Simulation summary

We ran r2SCAN on hexagonal La3AgSiS7 in No. 173 and found that its piezoelectric d coefficient for hydrostatic loading is 2.3 pC/N, its minimum principal converse piezoelectric coefficient d with the field along the polar axis is -4.8 pC/N, its maximum shear piezoelectric coefficient is 10.7 pC/N and its max. thickness-shear k² is 1.9 %.

When huntite-type thulium aluminum borate is calculated with r2SCAN, the piezoelectric d coefficient for hydrostatic loading is 0.0 pC/N, the maximum shear piezoelectric coefficient is 11.3 pC/N and the max. thickness-shear k² is 9.5 %.